Simulation summary

| Crystal | Space group | Case | Theory | ΔE_sub [eV] |
|---|---|---|---|---|
| Pt7Li | Fm-3m | nickel at the platinum position (NiPt) (next to 2 Li and 10 Pt), 1-in-28 replacement | DFT-PBE | 0.17 |